Calculated properties

With LDA, we obtain for a germanium dopant on a nitrogen site (Ge_N) in rhombohedral scandium indium nitride (ScInN2) (R-3m, #166) (biaxially strained by +1.2% in the (0001) plane ({111} in cubic notation), substituted fraction 1/14) (remark: doubtful) a net spin moment of the cell of 0.008 μB and a largest spin moment on one atom of 0.001 μB.
With PBE+D3(BJ), we obtain for monoclinic HfSnS2Se2 (C2/m, #12) a density of states within about 0.2 eV of the Fermi level of 0.168 states/eV per atom.